DFT results

1. gaseous FeH2(CO)4, name: tetracarbonyldihydridoiron: ωB97M-V//ωB97X-D3(BJ) Fe 3d contribution to the orbital occupied by the extra electron in the rearranged anion 54 %, C 2p contribution to the orbital occupied by the extra electron in the rearranged anion 19 %, O 2p contribution to the orbital occupied by the extra electron in the rearranged anion 8 %, C 2s contribution to the orbital occupied by the extra electron in the rearranged anion 8 %, fraction of the rearranged anion's excess-electron orbital lying outside the occupied free-atom shells 5 %, spatial extent (rms radius) of the excess-electron orbital in the anion at its rearranged geometry 1.6 Å